Computed values

Crystal	System	Theory	Remark	Result
gaseous Ti(NEtMe)4	name: tetrakis(ethylmethylamido)titanium	ωB97M-V//ωB97X-D3(BJ)	-	Ti 3d share of the extra electron's orbital in the relaxed anion 91 %; root-mean-square radius of the extra electron's orbital in the relaxed anion 1.2 Å
gaseous TiCp(NMe2)	name: (cyclopentadienyl)(dimethylamido)titanium	ωB97M-V//ωB97X-D3(BJ)	a ground state's spin is unsure; more diffuse functions might bind the anion more	Ti 3d share of the extra electron's orbital in the relaxed anion 87 %; C 2p share of the extra electron's orbital in the relaxed anion 10 %; root-mean-square radius of the extra electron's orbital in the relaxed anion 1.5 Å
gaseous TiCp2Me	name: bis(cyclopentadienyl)(methyl)titanium	ωB97M-V//ωB97X-D3(BJ)	-	Ti 3d share of the extra electron's orbital in the relaxed anion 80 %; C 2p share of the extra electron's orbital in the relaxed anion 15 %; root-mean-square radius of the extra electron's orbital in the relaxed anion 1.5 Å
gaseous Ti(NMe2)(OH)3	name: (dimethylamido)trihydroxotitanium	ωB97M-V//ωB97X-D3(BJ)	-	Ti 3d share of the extra electron's orbital in the relaxed anion 83 %; O 2p share of the extra electron's orbital in the relaxed anion 5 %; share of the extra electron's orbital in the relaxed anion that lies outside the free atoms' occupied shells 7 %; root-mean-square radius of the extra electron's orbital in the relaxed anion 1.1 Å
gaseous TiCl4(OMe2)	name: tetrachloro(dimethyl ether)titanium	ωB97M-V//ωB97X-D3(BJ)	-	Ti 3d share of the extra electron's orbital in the relaxed anion 76 %; Cl 3p share of the extra electron's orbital in the relaxed anion 17 %; share of the extra electron's orbital in the relaxed anion that lies outside the free atoms' occupied shells 7 %; root-mean-square radius of the extra electron's orbital in the relaxed anion 1.3 Å
gaseous Ti(allyl)Cl3	name: (allyl)trichlorotitanium	ωB97M-V//ωB97X-D3(BJ)	-	Ti 3d share of the extra electron's orbital in the relaxed anion 74 %; Cl 3p share of the extra electron's orbital in the relaxed anion 12 %; C 2p share of the extra electron's orbital in the relaxed anion 5 %; share of the extra electron's orbital in the relaxed anion that lies outside the free atoms' occupied shells 7 %; root-mean-square radius of the extra electron's orbital in the relaxed anion 1.4 Å
gaseous Ti(OH)4	name: tetrahydroxotitanium	ωB97M-V//ωB97X-D3(BJ)	-	Ti 3d share of the extra electron's orbital in the relaxed anion 79 %; O 2p share of the extra electron's orbital in the relaxed anion 6 %; share of the extra electron's orbital in the relaxed anion that lies outside the free atoms' occupied shells 10 %; root-mean-square radius of the extra electron's orbital in the relaxed anion 1.1 Å
gaseous TiF4(NHMe2)	name: (dimethylamine)tetrafluorotitanium	ωB97M-V//ωB97X-D3(BJ)	-	Ti 3d share of the extra electron's orbital in the relaxed anion 76 %; F 2p share of the extra electron's orbital in the relaxed anion 13 %; share of the extra electron's orbital in the relaxed anion that lies outside the free atoms' occupied shells 10 %; root-mean-square radius of the extra electron's orbital in the relaxed anion 1.1 Å
gaseous TiCl2(OH)2	name: dichlorodihydroxotitanium	ωB97M-V//ωB97X-D3(BJ)	-	Ti 3d share of the extra electron's orbital in the relaxed anion 76 %; Cl 3p share of the extra electron's orbital in the relaxed anion 12 %; share of the extra electron's orbital in the relaxed anion that lies outside the free atoms' occupied shells 9 %; root-mean-square radius of the extra electron's orbital in the relaxed anion 1.3 Å
gaseous TiCl2(NEt2)	name: dichloro(diethylamido)titanium	ωB97M-V//ωB97X-D3(BJ)	-	Ti 3d share of the extra electron's orbital in the relaxed anion 91 %; share of the extra electron's orbital in the relaxed anion that lies outside the free atoms' occupied shells 4 %; root-mean-square radius of the extra electron's orbital in the relaxed anion 1.2 Å
gaseous Ti(SiH3)4	name: tetrakis(silyl)titanium	ωB97M-V//ωB97X-D3(BJ)	-	Ti 3d share of the extra electron's orbital in the relaxed anion 95 %; root-mean-square radius of the extra electron's orbital in the relaxed anion 1.2 Å